Q: What does GGA-PBEsol give for a neutral Co vacancy in Mg2CoZn3 (space group R-3m) (24-atom cell)?
A: The density of states within about 0.4 eV of the Fermi level is 0.491 states/eV per atom, the spin polarisation near the Fermi level is -1.29 %, the net spin moment of the cell is 0.209 μB and the largest spin moment on one atom is 0.065 μB.

Q: What does vdW-DF give for a (001)-oriented slab of CsHg₂GaSe₄ (≈9-Å-thick layer with the outermost Hg substituted by Zn, indices in the ordered crystal's lattice basis)?
A: The electron affinity is 3.58 eV.